Computed values

| Formula | Space group | System | Functional | Remark | Result |
|---|---|---|---|---|---|
| Cu | Fm-3m | Rh on Cu's site at the 1/2⟨110⟩ edge dislocation, Burgers vector 1/2⟨110⟩, line along ⟨112⟩, glide plane (111), one defect per 8.7 Å of line | RPBE on PBEsol geometries | the same calculation in r2SCAN missed its lab check | binding energy to the dislocation (positive = attractive) 0.03 eV |
| Si | Fd-3m, cubic | substitutional Au on the Si site at the 30° Shockley partial dislocation, Burgers vector 1/6⟨112⟩, line along ⟨110⟩, glide plane (111), core structure: glide set, with its core atoms paired along the line, one defect per 15.4 Å of line | HSE06 on r2SCAN geometries | the same calculation in r2SCAN missed its lab check | defect–dislocation interaction energy at defect charge q = 0, with attraction counted as positive 1.38 eV; defect–dislocation interaction energy at defect charge q = -1, with attraction counted as positive 1.61 eV |
| Mo | Im-3m, cubic | substitutional Si on the Mo site at the 1/2⟨111⟩ screw dislocation, b = 1/2⟨111⟩, line direction ⟨111⟩, defect spacing of 8.1 Å along the line | r2SCAN on PBEsol geometries | this method missed its lab check in other metals | binding energy to the dislocation (positive = attractive) 0.56 eV |
| CSi | P63mc, hexagonal | H interstitial at the C-core 30° basal Shockley partial dislocation, 4H polytype, Burgers vector 1/3⟨1-100⟩, line along ⟨11-20⟩, glide plane (0001), core structure: glide set, with its core atoms paired along the line, one defect per 12.3 Å of line | HSE06 on r2SCAN geometries | the same calculation in r2SCAN missed its lab check in Si; the core shifts or is rebuilt, so it depends on the defects' spacing | binding energy to the dislocation (positive = attractive) at a Fermi level 0.46 eV above the VBM 1.40 eV; binding energy to the dislocation (positive = attractive) at a Fermi level 2.39 eV above the VBM 2.80 eV |
| AsGa | F-43m, cubic | substitutional Cu on the Ga site at the Ga-core 30° Shockley partial, Burgers vector 1/6⟨112⟩, line along ⟨110⟩, glide plane (111), core structure: glide set, with its core atoms paired along the line, one defect per 16.0 Å of line | HSE06 on r2SCAN geometries | the same calculation in r2SCAN missed its lab check in Si | defect–dislocation binding energy at midgap E_F, q = 0 at the core and q = -2 in the bulk, positive for attraction 0.90 eV; defect–dislocation interaction energy at defect charge q = 0, with attraction counted as positive 1.66 eV; defect–dislocation interaction energy at defect charge q = -2, with attraction counted as positive -0.03 eV |
| Ru | P63/mmc, hexagonal | O interstitial at the 1/3⟨11-20⟩{1-100} edge dislocation, b = 1/3⟨11-20⟩, ξ ∥ [0001], gliding on (1-100), periodic images of the defect 8.5 Å apart along the line | RPBE on PBEsol geometries | the same calculation in r2SCAN missed its lab check in other metals | binding energy to the dislocation (positive = attractive) 2.26 eV |
| W | Im-3m, cubic | Mo substituting for W at a ⟨100⟩ edge dislocation, b = ⟨100⟩, ξ ∥ ⟨011⟩, (011) glide plane, defect repeated periodically every 8.9 Å along the line | DFT-PBEsol | the same calculation in r2SCAN missed its lab check | binding energy to the dislocation (positive = attractive) 0.20 eV |
| GaN | P63mc, hexagonal | Cr_Ga at an a-type edge threading dislocation, Burgers vector 1/3⟨11-20⟩, line along [0001], glide plane (1-100), core structure: 5/7 ring, one defect per 10.4 Å of line | HSE06 on r2SCAN geometries | the same calculation in r2SCAN missed its lab check in Si | binding energy to the dislocation (positive = attractive) at a Fermi level 1.6 eV above the VBM 0.49 eV; binding energy to the dislocation (positive = attractive) at a Fermi level 2.8 eV above the VBM 1.27 eV |
| Ir | Fm-3m, cubic | Ir-site Ar impurity at the edge dislocation (b = 1/2⟨110⟩), b = 1/2⟨110⟩, ξ ∥ ⟨112⟩, (111) glide plane, defect repeated periodically every 9.4 Å along the line | r2SCAN on PBEsol geometries | this method missed its lab check in other metals; the core shifts or is rebuilt, so it depends on the defects' spacing | binding energy to the dislocation (positive = attractive) 3.74 eV |
| Ge | Fd-3m, cubic | 30° Shockley partial dislocation with an F interstitial, Burgers vector 1/6⟨112⟩, line along ⟨110⟩, glide plane (111), core structure: glide set, with its core atoms paired along the line, one defect per 16.1 Å of line | DFT-r2SCAN | this method missed its lab check in Si | binding energy to the dislocation (positive = attractive) at a Fermi level 0.09 eV above the VBM 0.76 eV; binding energy to the dislocation (positive = attractive) at a Fermi level 0.23 eV above the VBM 0.76 eV |
| Rh | Fm-3m, cubic | interstitial nitrogen atom at the 1/2⟨110⟩ edge dislocation, b = 1/2⟨110⟩, ξ ∥ ⟨112⟩, (111) glide plane, defect repeated periodically every 9.3 Å along the line | r2SCAN on PBEsol geometries | this method missed its lab check in other metals | binding energy to the dislocation (positive = attractive) 1.26 eV |
| C | Fd-3m, cubic | substitutional B on the C site at the 30° Shockley partial dislocation, Burgers vector 1/6⟨112⟩, line along ⟨110⟩, glide plane (111), core structure: glide set, with its core atoms paired along the line, one defect per 10.1 Å of line | DFT-r2SCAN | this method missed its lab check in Si | binding energy to the dislocation (positive = attractive) at a Fermi level 0.07 eV above the VBM 0.80 eV; binding energy to the dislocation (positive = attractive) at a Fermi level 4.16 eV above the VBM 0.54 eV |